Computed values

We ran LAK on r²SCAN geometries on an O atom (bonded to 3 In and 1 Zn; 3.46 Å from the defect) at an O vacancy (charge 0; the missing O was bonded to 1 In, 1 Ga and 2 Zn; nearest metals Ga at 1.6 Å, Zn at 1.9 Å, Zn at 2.5 Å, In at 2.5 Å and Ga at 3.5 Å) in a-InGaZnO<sub>4</sub> cooled at a rate of 3 × 10¹² K/s (remark: such values missed their lab check; a learned potential made the glass; the sign means little, as η is near 1) and found that its ¹⁷O quadrupolar coupling constant C_Q is 1.84 MHz.